1. InBP₂ (R3m, rhombohedral), Te dopant on a P site (Te(P)) (4-fold site), 1 in 14: DFT-LDA density of states within about 0.4 eV of the Fermi level 0.206 states/eV per atom
2. MoSi₃C₄ (P3m1, trigonal), neutral Mo-on-Si antisite defect (Mo(Si)) (site 2 of 3), 32-atom cell: DFT (PBE) density of states within about 0.4 eV of the Fermi level 0.357 states/eV per atom
3. TiSnS₄ (P2/m, monoclinic), Hf dopant on a Ti site (Hf(Ti)), 1 in 4: optB88-vdW density of states within about 0.4 eV of the Fermi level 0.167 states/eV per atom
4. Al₁₃Os₄ (C2/m, monoclinic): DFT (PBEsol) density of states within about 0.4 eV of the Fermi level 0.253 states/eV per atom
5. HfNi₂Si₂ (I4/mmm, tetragonal): DFT (PBE) density of states within about 0.4 eV of the Fermi level 0.526 states/eV per atom
6. CoCuAl2 (P4/mmm), neutral Al-on-Cu antisite, 32-atom cell: r2SCAN meta-GGA density of states within about 0.4 eV of the Fermi level 0.245 states/eV per atom, spin polarisation near the Fermi level 1.67 %, net spin moment of the cell 4.963 μB, largest spin moment on one atom 0.807 μB
7. ordered Sn₁.₅Ge₀.₅C (P6₃mc, hexagonal), Ga dopant on a Sn site (Ga(Sn)) (next to 4 C), 5.56% Ga: DFT (PBEsol) density of states within about 0.4 eV of the Fermi level 0.210 states/eV per atom
8. RuPtAl₂ (Fm3̄m, cubic): DFT (PBEsol) density of states within about 0.4 eV of the Fermi level 0.351 states/eV per atom
9. ordered In₀.₇₅Ga₀.₂₅Te (P1̄, triclinic): DFT (PBEsol) density of states within about 0.4 eV of the Fermi level 0.416 states/eV per atom
10. PbSn (R3̄m, rhombohedral), In dopant on a Pb site (In(Pb)), 1 in 16: DFT (PBEsol) (remark: doubtful: the k-mesh, or the interpolation on it, may be too coarse) density of states within about 0.4 eV of the Fermi level 0.671 states/eV per atom
11. CuAl₇ (R3̄m, rhombohedral): DFT-LDA density of states within about 0.4 eV of the Fermi level 0.366 states/eV per atom
12. Co5Pd (R32), Ni substituting for Co (next to 9 Co and 3 Pd), 1 in 20: DFT (PBEsol) density of states within about 0.4 eV of the Fermi level 0.950 states/eV per atom, spin polarisation near the Fermi level -61.71 %, net spin moment of the cell 33.7 μB, largest spin moment on one atom 1.706 μB